Simulation summary

Q: What does DFT (r2SCAN) give for monoclinic CaVO5As (P21, no. 4)?
A: The volume is 12.3 Å^3/atom.